| Crystal | Space group | Method | ΔH_f [eV atom⁻¹] |
|---|---|---|---|
| Mg2Ni5CuB2 | P4/mbm, No. 127 | r²SCAN | -0.3 |